Calculated properties

1. Pt (No. 225), suspended 1.25 nm diameter [100]-oriented nanowire, 32 atoms per unit cell: DFT-PBEsol electronic density of states at the Fermi energy, N(E_F) 2.40 states/(eV atom)
2. Al (No. 225), suspended 0.59 nm diameter [111]-oriented nanowire, 12 atoms per unit cell: PBEsol on rescaled r2SCAN geometries (remark: partly reconstructed from the ideal cut) smearing-broadened DOS(E_F) for an in-gap Fermi level 0.0048 states/(eV atom)
3. TiC (Fm-3m), randomly placed H atoms on C sites, 2.9 per 100 lattice sites, or 6% of the C sites: LDA on PBEsol geometries electronic density of states at the Fermi energy, N(E_F) 0.20 states/(eV atom)
4. W (No. 229), random distribution of Si on the W sublattice, defect-to-lattice-site ratio 6.0:100: r2SCAN on PBEsol geometries electronic density of states at the Fermi energy, N(E_F) 0.37 states/(eV atom)
5. Mo3Si (Pm-3n), free-standing 0.78 nm thick (110) film, 9 atomic layers, both faces Si-terminated: PBEsol on rescaled r2SCAN geometries electronic density of states at the Fermi energy, N(E_F) 0.589 states/(eV atom)
6. cobalt silicide (CoSi2) (No. 225), random distribution of B on the Si sublattice, defect-to-lattice-site ratio 2.9:100, corresponding to 4% of the silicon positions: r2SCAN on PBEsol geometries electronic density of states at the Fermi energy, N(E_F) 0.30 states/(eV atom)
7. molybdenum silicide (MoSi2) (No. 139), randomly distributed Si vacancies, defect-to-lattice-site ratio 5.8:100, corresponding to 9% of the silicon positions: LDA on PBEsol geometries electronic density of states at the Fermi energy, N(E_F) 0.47 states/(eV atom)
8. Ir-Al compound IrAl (No. 221), free-standing (110) slab, 0.64 nm thick,, 3 atomic planes, ordered array of 7.9 F adatoms per nm² on the upper surface: PBEsol on rescaled r2SCAN geometries density of states at the Fermi energy per conductor atom 0.476 states/(eV atom)
9. Rh (No. 225), randomly distributed B interstitials, defect-to-lattice-site ratio 12.0:100: r2SCAN on PBEsol geometries electronic density of states at the Fermi energy, N(E_F) 1.3 states/(eV atom)
10. Ni-Al compound Ni2Al3 (No. 164), randomly distributed Al vacancies, defect-to-lattice-site ratio 3.0:100, corresponding to 5% of the aluminum positions: LDA on PBEsol geometries electronic density of states at the Fermi energy, N(E_F) 0.31 states/(eV atom)
11. Co-Al compound CoAl (No. 221), free-standing (110) slab, 2.99 nm thick,, number of atomic layers N = 15: RPBE on rescaled PBEsol geometries electronic density of states at the Fermi energy, N(E_F) 0.402 states/(eV atom)
12. Ir (No. 225), free-standing (111) slab, 4 nm thick,, number of atomic layers N = 18: RPBE on rescaled r2SCAN geometries (remark: a lower magnetic state may have been missed) electronic density of states at the Fermi energy, N(E_F) 1.06 states/(eV atom)
13. ruthenium silicide (RuSi) (No. 221), suspended 0.56 nm diameter [111]-oriented nanowire, 10 atoms/cell, cell formula Ru5Si5: PBEsol on rescaled r2SCAN geometries electronic density of states at the Fermi energy, N(E_F) 0.421 states/(eV atom)
14. Ni-Al compound NiAl (No. 221), suspended 0.94 nm diameter [110]-oriented nanowire, 24 atoms/cell, cell formula Al12Ni12: PBEsol on rescaled r2SCAN geometries electronic density of states at the Fermi energy, N(E_F) 0.543 states/(eV atom)
15. rhodium silicide (RhSi) (No. 62), suspended 0.62 nm diameter [001]-oriented nanowire, 14 atoms/cell, cell formula Rh7Si7: PBEsol on rescaled r2SCAN geometries electronic density of states at the Fermi energy, N(E_F) 0.194 states/(eV atom)
16. Ru-Al compound Ru2Al3 (No. 139), random distribution of Al on the Ru sublattice, defect-to-lattice-site ratio 12.0:100, corresponding to 30% of the ruthenium positions: DFT-PBEsol electronic density of states at the Fermi energy, N(E_F) 0.25 states/(eV atom)